r2SCAN run on lithium tetrafluoroaluminate (LiAlF4) (P21/c, no. 14) finished: mean atomic volume = 9.7 Å³/atom